DFT results

ZrRuSi (Cc) was studied in AM05, where its DOS near EF (about ±0.4 eV) equals 0.421 states/eV per atom.
Within AM05, Rh2Ag3AuZn6 (I4mm) is found to have a DOS near EF (about ±0.4 eV) of 0.262 states/eV per atom.
a (100)-oriented intermetallic WFeIr2 surface (I4/mmm) (d_slab = 7.7 Å) was studied in r2SCAN (remark: doubtful: it includes the strain energy of another functional's geometry), where its specific surface energy equals 3.35 J/m².
a (100)-oriented ordered Ga0.4Al0.6Sb surface (I-4m2) (d_slab = 6.5 Å) was studied in PBEsol (remark: doubtful), where its work function φ equals 4.79 eV.
MgNi6AsP3 (Amm2) was studied in r2SCAN, where its formation enthalpy equals -0.50 eV per atom.
Within r2SCAN+D3(BJ), a Zn substitutional on B (site 1 of 3) in AlBN2 (Imm2) (12.5% Zn doping) (remark: doubtful: two programs disagree under rev-vdW-DF2) is found to have a lattice parameter b of 24.88 angstrom.
The (100) surface of MgAg8In2 (C2/m) (14.3 Å film) was studied in r2SCAN, where its DOS near EF (about ±0.2 eV) equals 0.337 states/eV per atom.
Within PBEsol, the cadmium zinc telluride Cd2ZnTe3 (Cc) is found to have a mean atomic volume of 32.0 Å^3/atom.
a (100)-oriented Y5SiSe5 surface (C2/m) (d_slab = 6.1 Å) was studied in HSE06, where its theoretical Eg equals 0.00 eV.
In incorporated on the Bi sublattice (In_{Bi}) (next to 3 Bi and 3 Se) in tin bismuth selenide SnBiSe (P3m1) (1/8 substitution) was studied in rVV10, where its substitution energy E_sub equals 0.40 eV.
The (010) surface of Rh2Ni (Pmmn) (9.2 Å film) was studied in r2SCAN, where its average nearest-neighbour interatomic distance equals 2.526 angstrom, its film thickness (nucleus to nucleus) equals 7.372 angstrom and its closest atom–atom distance equals 2.468 angstrom.
a (110)-oriented intermetallic LaYAgCu surface (P4mm) (d_slab = 5.0 Å) was studied in r2SCAN, where its work function φ equals 2.93 eV.
A neutral O-site vacancy (V_{O}) (site 3 of 4) in ordered Mg2Sn0.5Si0.5O4 (P3m1) (42-site supercell) was studied in HSE06, where its maximum host-atom displacement equals 0.108 angstrom.
Te incorporated on the P sublattice (Te_{P}) in MgCuPI (Pmm2) (25% Te doping) was studied in PBEsol, where its DOS near EF (about ±0.4 eV) equals 0.350 states/eV per atom.
The (10-11) surface of hexagonal FeGe (P6/mmm) (10.6 Å film) was studied in LDA, where its DOS near EF (about ±0.2 eV) equals 0.920 states/eV per atom, its spin polarization around the Fermi energy equals -43.45 % and its max. atomic spin moment ms equals 1.472 μB.
Within HSE06, Cu3VSSe3 (R3m) is found to have a theoretical Eg of 1.77 eV.
Within r2SCAN, Ga substituting for Zn in Li2ZnSi (P-3m1) (1 in 18) is found to have a unit cell dimension a of 4.185 angstrom, a c-axis length of 8.234 angstrom, a doped-site bond distance d_avg, averaged over the 3 nearest neighbours of 2.428 angstrom and a relative change in volume per atom of 0.053 %.
Within r2SCAN+D3(BJ)-ATM+SOC, K3HfTa2O9 (P-3m1) is found to have a DOS near EF (about ±0.4 eV) of 0.402 states/eV per atom.
Within LDA, the (100) surface of gallium arsenide GaAs (P4_2/mnm) (d_slab = 13.8 Å) (remark: doubtful: it includes the strain energy of another functional's geometry) is found to have a specific surface energy of 0.53 J/m². As measured, GaAs (F-43m) has a surface energy of 0.87 J/m² ((110) face, fracture energy, fracture experiments).
Within GAM, intermetallic Ba2Pt5Ga4 (Fmmm) is found to have a DOS near EF (about ±0.4 eV) of 0.407 states/eV per atom.
Within HSE06+D3(BJ), Sn substituting for Sb (site 6 of 6) in Sb6Se2Te7 (P1) (1 in 12) is found to have a theoretical electronic gap between occupied and empty levels of 0.000 eV.
LaCoRhPt3 (Imma) was studied in PBEsol (remark: not the ground state), where its mean atomic volume equals 17.1 Å^3/atom.
the cadmium sulfide CdS (P4_2/mnm) was studied in GAM, where its elastic stiffness constant C44 equals 14.06 GPa and its ν_VRH equals 0.353. In the lab, CdS (hexagonal, P63mc) shows a Poisson's ratio of 0.38 (293 K, polycrystal average from single-crystal data).
Within PBEsol+DMFT, the (10-10) surface of scandium manganese germanide ScMnGe (P-62m) (d_slab = 5.6 Å) is found to have a largest persistent d-electron local moment in the paramagnet of 3.320 μB and a largest equal-time local magnetic moment of any d shell of 3.510 μB.